a MoSe2/MoSe2/WSe2 trilayer (bottom to top) with AbA BaB AcA stacking (anion positions in capital letters, lowest plane first, strained to remove the lattice mismatch) was studied in optB86b-vdW (remark: not checked against measurements), where its valence band maximum relative to the vacuum above equals -5.213 eV and its conduction band minimum relative to the vacuum above equals -4.181 eV.